{"compound": "Fe2Mn", "space_group": "Cmcm", "method": "PET-OMat-S (machine-learned potential)", "shear modulus (Hill average) [GPa]": 75.34, "Young's modulus (Hill average) [GPa]": 189.9, "Poisson's ratio (Hill average)": 0.260, "longitudinal speed of sound in a polycrystal [km/s]": 5.307, "transverse speed of sound in a polycrystal [km/s]": 3.022, "elastic Debye temperature [K]": 447.2}
{"compound": "MoZr2TiN2", "space_group": "Amm2", "method": "r²SCAN", "calculated band gap [eV]": 0.00}
{"compound": "MgCoAu2B", "space_group": "P4/mmm", "system": "in the unit cell of MgCoCu2B", "method": "HSE06", "net magnetic moment [μB per atom]": 0.29}
{"compound": "Ni2AgCuAl6", "space_group": "P3m1", "method": "PBEsol", "volume [Å³ per atom]": 14.7}
{"compound": "CaPt2ZnGe", "space_group": "P4/nmm", "method": "PET-OMat-S (machine-learned potential)", "formation energy [eV per atom]": -0.77}
{"compound": "MnGeO3", "space_group": "C2/c", "system": "collinear AFM, moments changing sign from one (001) plane to the next", "method": "r²SCAN", "net magnetic moment [μB per atom]": 0.00}
{"compound": "Pb2Mg2SSe3", "space_group": "P3m1", "method": "r²SCAN", "mean electron effective mass [electron masses]": 0.47}
{"compound": "Gd2BiO2", "space_group": "I4/mmm", "system": "(001)-plane biaxial strain: -2%", "method": "HSE12s", "calculated band gap [eV]": 0.00}
{"compound": "Sr2CaRuO6", "space_group": "I4/m", "method": "HSE06", "net magnetic moment [μB per atom]": 0.20}
{"compound": "C6F8O4", "space_group": "P-1", "system": "at 3 GPa", "method": "rVV10", "remark": "doubtful", "lattice constant b [Å]": 4.864}
{"compound": "ordered BeBr1.5I0.5", "space_group": "Cm", "method": "r²SCAN+D3(BJ)", "mean electron effective mass [electron masses]": 0.56}
{"compound": "Lu4Sb3Se", "space_group": "Pmm2", "method": "PBEsol", "formation energy [eV per atom]": -1.13}
{"compound": "NbWCN", "space_group": "Pm", "method": "LAK", "density of states within about 0.2 eV of the Fermi level [states/eV per atom]": 0.286}
{"compound": "NpN", "space_group": "Fm-3m", "method": "PBEsol", "bulk modulus [GPa]": 201}
{"compound": "Sc2Cu9Ga", "space_group": "P4/mmm", "system": "on the lattice of Sc2Co9Ga", "method": "r²SCAN", "density of states within about 0.4 eV of the Fermi level [states/eV per atom]": 0.508}
{"compound": "PtPd5As", "space_group": "P4/mmm", "method": "TM", "volume [Å³ per atom]": 15.4}
{"compound": "Rh5Al3", "space_group": "Cmmm", "system": "-1% biaxial strain in the (010) plane", "method": "r²SCAN", "longest distance from Rh to its first shell of neighbours [Å]": 3.155, "strain normal to the (010) plane [%]": 0.846}
{"compound": "C8H4N2S2", "space_group": "P2_1/c", "system": "pressure: 6 GPa", "method": "LDA", "remark": "doubtful", "mean electron effective mass [electron masses]": 3.73}
{"compound": "Au3Bi3Te5Se", "space_group": "Cm", "method": "r²SCAN", "formation energy [eV per atom]": -0.11}
{"compound": "MnCd7SeTe7", "space_group": "Pmm2", "method": "HSE06", "formation energy [eV per atom]": -0.63}
{"compound": "Cr2OSBr2", "space_group": "Pmmn", "method": "HSE06", "net magnetic moment [μB per atom]": 1.00}
{"compound": "Ag4Zn2TiGeS8", "space_group": "C2", "system": "in the unit cell of Ag4Zn2TiGeSe8", "method": "HSE06", "calculated smallest direct gap [eV]": 2.416}
{"compound": "Ti2Pd3NiGe3", "space_group": "Amm2", "system": "(001)-plane biaxial strain: -1.5%", "method": "rev-vdW-DF2", "density of states within about 0.2 eV of the Fermi level [states/eV per atom]": 0.944}
{"compound": "Ga2Se2S", "space_group": "R3m", "method": "rev-vdW-DF2", "volume [Å³ per atom]": 22.4}
{"compound": "Ag4Pb", "space_group": "R-3m", "method": "LDA", "density of states within about 0.2 eV of the Fermi level [states/eV per atom]": 0.269}
{"compound": "Ti3Nb4N7", "space_group": "R-3m", "method": "PET-OMat-S (machine-learned potential)", "bulk modulus [GPa]": 275}
{"compound": "PdSnS", "space_group": "Pca21", "method": "PET-OMat-S (machine-learned potential)", "volume [Å³ per atom]": 20.0}
{"compound": "Mn5Ni", "space_group": "P-62m", "method": "r²SCAN+rVV10", "density of states within about 0.2 eV of the Fermi level [states/eV per atom]": 1.243}
{"compound": "Ag3ClI2", "space_group": "Imm2", "method": "HSE06", "calculated smallest direct gap [eV]": 2.397}
{"compound": "FePd2Ni", "space_group": "P2/m", "method": "vdW-DF-C09", "density of states within about 0.2 eV of the Fermi level [states/eV per atom]": 0.988, "mean Fermi velocity [10⁵ m/s]": 2.978, "spin polarisation near the Fermi level [%]": -70.29, "shear modulus (Hill average) [GPa]": 82.05, "Young's modulus (Hill average) [GPa]": 217.9, "largest spin moment on one atom [μB]": 2.986}
{"compound": "antiperovskite Ca3SnO", "space_group": "Pm-3m", "system": "-1.5% uniaxial strain along [111]", "method": "HSE06", "calculated smallest direct gap [eV]": 0.424, "energy relative to the unstrained cell [meV/atom]": 2.185, "uniaxial stress, positive in tension [GPa]": -1.955}
{"compound": "CaHfO3", "space_group": "P63/mmc", "method": "vdW-DF-cx", "calculated smallest direct gap [eV]": 3.734}